{"formula": "Y4HfN5", "sg": "#87", "xc": "DFT-r2SCAN", "crystallographic density D_x [g cm⁻³]": 7.23, "decomposition energy ΔE_d (compound minus competing phases) [meV/atom]": 13, "cohesive energy [eV/atom]": 6.66, "density of states at the Fermi level [per eV per atom]": 0.14}
{"formula": "La2Gd4O9", "sg": "#12", "xc": "DFT-r2SCAN", "average volume per atom [Å³ per atom]": 15}
{"formula": "V3OsBe8", "sg": "P3m1", "case": "(0001) surface, another cut", "xc": "DFT-r2SCAN", "γ_surf [J/m²]": 3.0}
{"formula": "K2Ru3CuP4", "sg": "#115", "xc": "DFT-r2SCAN", "ΔH_f [eV/atom]": -0.6}
{"formula": "Zr30In5CBi18(10-12) slab", "sg": "#162", "xc": "DFT-PBEsol", "γ_surf [J/m²]": 1.3}
{"formula": "TlGe24Si11O71F", "sg": "P1", "xc": "DFT-r2SCAN", "average volume per atom [Å³ per atom]": 15}
{"formula": "MAX-phase chromium germanium carbide", "xc": "DFT-PBEsol", "ΔH_f [eV/atom]": -0.2}
{"formula": "Mn2MoN3", "sg": "#194", "xc": "DFT-r2SCAN", "ΔH_f [eV/atom]": -0.6}